orthorhombic ScTa₃Ru₄ (Pmmm) by r²SCAN -> field gradient Vzz (Sc) -1.23 ×10²¹ V/m², field gradient's asymmetry (Sc) 0.59, quadrupole coupling size (Sc) 6.54 MHz, highest NQR line (Sc) 1.35 MHz
monoclinic CsAcSnS₄ (P2₁/m) by r2SCAN+rVV10 -> mean Bader charge (Cs) 0.84 e, mean Bader charge (Ac) 2.11 e, mean Bader charge (Sn) 1.52 e, mean Bader charge (S) -1.12 e
cubic Fr₃MnH₆ (Fm3̄m) by r²SCAN -> interband ε2 (3 eV) 0.46, interband ε2 (5 eV) 3.7
monoclinic AgCuInF₆ (C2/c) by r²SCAN -> distance to the next valence band of its spin 0.07 eV
rhombohedral Sc₈C₃O₄N (R3̄m) by r²SCAN -> elastic constant (C11) 377 GPa, elastic constant (C12) 91.0 GPa, elastic constant (C13) 84.2 GPa, elastic constant (C33) 358 GPa, elastic constant (C44) 127 GPa, elastic constant (C14) 12.2 GPa
orthorhombic Y₇Ge₃N₂ (Cmmm) by r²SCAN -> electrons per atom (filled shells, Y 4d) 1.9, band centre from the Fermi level (filled shells, Y 4d) -2.67 eV, electrons per atom (filled shells, Ge 4s) 1.4, band centre from the Fermi level (filled shells, Ge 4s) -8.65 eV, electrons per atom (filled shells, Ge 4p) 3.2, band centre from the Fermi level (filled shells, Ge 4p) -2.52 eV
monoclinic BaPb₂MnBr₈ (P2/m) by HSE -> computed band gap 3.75 eV
orthorhombic SrMgInAl₂ (Imm2) by r²SCAN -> nearest neighbours (In–Al) 2.72 Å, nearest neighbours (Al–Al) 2.74 Å, nearest neighbours (Mg–Al) 2.78 Å, nearest neighbours (Sr–Al) 3.48 Å
orthorhombic Rb₅I₄Cl (Immm) by r2SCAN+rVV10 -> hole mass (along a) 1.7 m_e, hole mass (along b) 2.4 m_e, hole mass (along c) 13 m_e
cubic Au₃TiTe₄ (P4̄3m) by r2SCAN+rVV10 -> absorption of a small sphere in water (400 to 700 nm) 15 μm²/μm³, absorption of a small sphere in water (700 to 1350 nm) 3.4 μm²/μm³
tetragonal Ti₃Rh₂Zn (P4/mmm) by r²SCAN -> permittivity at 633 nm (ε1) -3.2, permittivity at 633 nm (ε2) 17
tetragonal YAu₄In (P4/mmm) by r²SCAN -> reflectance (450 nm) 49 %, reflectance (550 nm) 70 %, reflectance (633 nm) 73 %, reflectance (650 nm) 74 %
tetragonal HfCo₂Zn (P4/mmm) by r²SCAN -> nearest neighbours (Co–Zn) 2.57 Å, nearest neighbours (Hf–Co) 2.68 Å
rhombohedral Cs₂ScTe₃O₁₂ (R3̄m) by r²SCAN -> net magnetic moment 0.06 μB per atom
tetragonal MgCo₄As₂ (P4₂/mnm) by r²SCAN -> nearest neighbours (Co–As) 2.34 Å, nearest neighbours (Mg–As) 2.79 Å
tetragonal LaOsSi₃ (I4mm) by r²SCAN (remark: metallic, and in good metals electrons carry most of the heat) -> electronic thermal conductivity by Wiedemann Franz at 300 K 23 W/(m K), bulk over shear modulus 1.77, longitudinal sound speed 5.36 km/s, transverse sound speed 3.05 km/s, mean sound speed 3.39 km/s, Debye temperature 382 K, minimum lattice thermal conductivity 0.92 W/(m K)